Simulation summary

Crystal, Symmetry, Theory, Result
Cr3MnTl2F12, "R-3m, #166", r2SCAN+U, minimum Cr–F interatomic distance 1.92 Å; minimum Mn–F interatomic distance 2.10 Å; minimum Tl–F interatomic distance 2.77 Å
Os2NiLa6Br3, "C2/m, #12", r2SCAN+rVV10, principal component of the electric field gradient at the nickel site -4.08 ×10²¹ V/m²; nickel electric field gradient (EFG) asymmetry parameter 0.05; size of the Ni NMR quadrupolar coupling C_Q 16.0 MHz; highest ν_NQR(Ni) 8.00 MHz
MnTl3K3Br8, "R-3m, #166", r2SCAN+U+rVV10, average atomic basin volume of potassium from Bader analysis 21.8 Å3; average atomic basin volume of thallium from Bader analysis 33.2 Å3; average atomic basin volume of manganese from Bader analysis 12.8 Å3; average atomic basin volume of bromine from Bader analysis 40.4 Å3
lithium astatide (LiAt), "P63mc, #186", r2SCAN+rVV10, electron band mass 0.27 m0